Calculations on YHSe (#194) with r2SCAN meta-GGA yield an electronic contribution to the dielectric constant from r2SCAN of 7.63. Calculations on KZnScSe₃ (#63) with r²SCAN+rVV10 yield a net spin moment of 0.0 μB/atom.